the gas-phase dissociative ionization e⁻ + HfOBr → HfO⁺ + Br + 2 e⁻ / CCSD(T)//ωB97X-D3(BJ) (remark: not checked against measurements) / thermochemical threshold energy at 0 K: 11.31 eV
gas-phase electron-impact dissociative ionization HfCl3I + e⁻ → Cl⁺ + HfCl2I + 2e⁻ / CCSD(T)//ωB97X-D3(BJ) (remark: not checked against measurements) / thermochemical threshold energy at 0 K: 18.09 eV
Cl⁻ + RuH2Cl⁺ (rearranged) ion-pair channel of gas-phase RuH2Cl2 under electron impact / ωB97M-V//ωB97X-D3(BJ) (remark: not checked against measurements; a ground state's spin is unsure) / thermochemical threshold energy at 0 K: 8.27 eV
gas-phase dissociative electron attachment e⁻ + Ti(OMe)3(SMe) → Ti(OMe)3⁻ + SMe / PBE0-D3(BJ)//ωB97X-D3(BJ) (remark: not checked against measurements) / thermochemical threshold energy at 0 K: 2.91 eV
gas-phase dissociative electron attachment e⁻ + BHMeCl → BMeCl⁻ + H / PBE0-D3(BJ)//ωB97X-D3(BJ) (remark: not checked against measurements) / thermochemical threshold energy at 0 K: 3.81 eV
gas-phase dissociative ionization e⁻ + MoCl3(OMe) → MoCl3⁺ + OCH3 + 2 e⁻ / ωB97M-V//ωB97X-D3(BJ) (remark: not checked against measurements) / thermochemical threshold energy at 0 K: 12.29 eV
gas-phase electron-impact dissociative ionization WHCl5 + e⁻ → H⁺ + WCl5 + 2e⁻ / ωB97M-V//ωB97X-D3(BJ) (remark: not checked against measurements) / thermochemical threshold energy at 0 K: 14.69 eV
the gas-phase dissociative electron attachment e⁻ + SnEtCl → SnCl⁻ + C2H5 / PBE0-D3(BJ)//ωB97X-D3(BJ) (remark: not checked against measurements) / thermochemical threshold energy at 0 K: 0.71 eV
gas-phase electron-impact dissociative ionization SiClI2 + e⁻ → I⁺ + SiClI + 2e⁻ / CCSD(T)//ωB97X-D3(BJ) (remark: not checked against measurements) / thermochemical threshold energy at 0 K: 11.65 eV
reaction TaH2F2(g) + e⁻ → TaH2F⁺(g) + F(g) + 2e⁻ / CCSD(T)//ωB97X-D3(BJ) (remark: not checked against measurements) / thermochemical threshold energy at 0 K: 14.59 eV
gas-phase dissociative electron attachment e⁻ + Si(vinyl)Cl3 → SiCl3 + C2H3⁻ / PBE0-D3(BJ)//ωB97X-D3(BJ) (remark: not checked against measurements) / thermochemical threshold energy at 0 K: 3.61 eV
Ti⁺ production in the gas phase through e⁻ + TiCl → Ti⁺ + Cl + 2e⁻ / B2GP-PLYP-D3(BJ)//ωB97X-D3(BJ) (remark: not checked against measurements) / thermochemical threshold energy at 0 K: 11.09 eV
dissociative electron attachment to gas-phase Rh(CO) giving Rh⁻ + CO / r²SCAN-D4//ωB97X-D3(BJ) (remark: not checked against measurements; an atom's spin-orbit lowering may be too small) / thermochemical threshold energy at 0 K: 1.41 eV
gas-phase dissociative ionization e⁻ + GaMe(iPr) → Ga(iPr) + CH3⁺ + 2 e⁻ / ωB97M-V//ωB97X-D3(BJ) (remark: not checked against measurements) / thermochemical threshold energy at 0 K: 11.16 eV
the gas-phase dissociative ionization e⁻ + HNEtMe → CH2NHMe⁺ + CH3 + 2 e⁻, parent molecule: ethylmethylamine / CCSD(T)//ωB97X-D3(BJ) / thermochemical threshold energy at 0 K: 9.23 eV
gas-phase ion-pair formation e⁻ + Se(tBu)Cl → SeCl⁻ + tBu⁺ + e⁻ / CCSD(T)//ωB97X-D3(BJ) (remark: not checked against measurements) / thermochemical threshold energy at 0 K: 6.98 eV
the gas-phase dissociative ionization e⁻ + Mg(allyl)2 → Mg(allyl)⁺ + allyl + 2 e⁻ / ωB97M-V//ωB97X-D3(BJ) (remark: not checked against measurements) / thermochemical threshold energy at 0 K: 8.82 eV
gas-phase dissociative ionization e⁻ + GaH3(py) → GaH2(py) + H⁺ + 2 e⁻, py: pyridine / B2GP-PLYP-D3(BJ)//ωB97X-D3(BJ) (remark: not checked against measurements) / thermochemical threshold energy at 0 K: 17.04 eV
the gas-phase ion-pair formation e⁻ + MnOBr → MnBr⁺ + O⁻ + e⁻ / B2GP-PLYP-D3(BJ)//ωB97X-D3(BJ) (remark: not checked against measurements) / thermochemical threshold energy at 0 K: 10.13 eV
the gas-phase ion-pair formation e⁻ + AlMe2(OSiH3) → AlMe(OSiH3)⁺ + CH3⁻ + e⁻ / PBE0-D3(BJ)//ωB97X-D3(BJ) (remark: not checked against measurements) / thermochemical threshold energy at 0 K: 10.08 eV
gas-phase electron-impact dissociative ionization SiHCl + e⁻ → Cl⁺ + SiH + 2e⁻ / r²SCAN-D4//ωB97X-D3(BJ) (remark: not checked against measurements) / thermochemical threshold energy at 0 K: 17.43 eV
gas-phase dissociative electron attachment e⁻ + Nb(NtBu)H → NbH + NtBu⁻ / PBE0-D3(BJ)//ωB97X-D3(BJ) (remark: not checked against measurements) / thermochemical threshold energy at 0 K: 5.03 eV
gas-phase dissociative electron attachment e⁻ + SiH(OMe)3 → Si(OMe)3 + H⁻ / PBE0-D3(BJ)//ωB97X-D3(BJ) (remark: not checked against measurements) / thermochemical threshold energy at 0 K: 3.33 eV
the gas-phase ion-pair formation e⁻ + RuF2Cl2 → RuFCl2⁺ + F⁻ + e⁻ / r²SCAN-D4//ωB97X-D3(BJ) (remark: not checked against measurements; a ground state's spin is unsure) / thermochemical threshold energy at 0 K: 9.69 eV
gas-phase dissociative ionization e⁻ + SeH(SMe) → Se(SMe)⁺ + H + 2 e⁻ / r²SCAN-D4//ωB97X-D3(BJ) (remark: not checked against measurements) / thermochemical threshold energy at 0 K: 11.14 eV
EI fragmentation NiO + e⁻ → O⁺ + Ni + 2e⁻ in the gas phase / r²SCAN-D4//ωB97X-D3(BJ) (remark: not checked against measurements; the double hybrid and the other functionals disagree; an electronic state is unsure) / thermochemical threshold energy at 0 K: 17.98 eV
gas-phase ion-pair dissociation e⁻ + ReO2F3 → ReO2F2⁺ + F⁻ + e⁻ / ωB97M-V//ωB97X-D3(BJ) (remark: not checked against measurements) / thermochemical threshold energy at 0 K: 10.11 eV
the gas-phase dissociative electron attachment e⁻ + TiH2F → TiHF⁻ + H / r²SCAN-D4//ωB97X-D3(BJ) (remark: not checked against measurements; a ground state's spin is unsure) / thermochemical threshold energy at 0 K: 1.99 eV
gas-phase dissociative ionization e⁻ + InMe → In + CH3⁺ + 2 e⁻ / r²SCAN-D4//ωB97X-D3(BJ) (remark: not checked against measurements) / thermochemical threshold energy at 0 K: 12.17 eV
gas-phase ion-pair dissociation e⁻ + HfCl(OH) → Hf(OH)⁺ + Cl⁻ + e⁻ / r²SCAN-D4//ωB97X-D3(BJ) (remark: not checked against measurements; the spin-orbit correction may lower a closed shell slightly too much) / thermochemical threshold energy at 0 K: 8.08 eV
dissociative electron attachment to gas-phase Al(NCO) giving NCO⁻ and Al / r²SCAN-D4//ωB97X-D3(BJ) (remark: not checked against measurements) / thermochemical threshold energy at 0 K: 1.79 eV
the gas-phase dissociative ionization e⁻ + Ru(CO)3(tBu-dad) → Ru(CO)2(tBu-dad) + CO⁺ + 2 e⁻, tBu-dad: 1,4-di-tert-butyl-1,4-diazabutadiene / PBE0-D3(BJ)//ωB97X-D3(BJ) (remark: not checked against measurements; a ground state's spin is unsure) / thermochemical threshold energy at 0 K: 15.54 eV